First-principles data

revPBE gives rhombohedral germanium monotelluride(11-20) surface (thickness t = 12.5 Å) an electron affinity of 3.81 eV. In the lab, GeTe (R3m) shows an electron affinity of 4.2 eV (2e+20 carriers per cm³, from Al-Al2O3-GeTe junction, tunnelling). GGA-PBEsol gives the (100) surface of MgCdZnO3 (Imm2) (6.7 Å film) an electron affinity of 4.48 eV.